First-principles data

[HSE06] cubic yttrium(III) oxide, O-site vacancy paired with an Y-site vacancy, charge 0, spin 1/2, on the Y site with 6 O at a mean 2.28 Å, about C1 symmetry, nucleus: Y with 6 O at 2.21 to 2.36 Å, 2.34 Å from the atom with the most spin (remark: this charge is never the stable one; the isotropic part lacks core polarization): principal ⁸⁹Y hyperfine value (smallest in size) = 5.99 MHz, principal ⁸⁹Y hyperfine value (middle in size) = 6.20 MHz, principal ⁸⁹Y hyperfine value (largest in size) = 6.60 MHz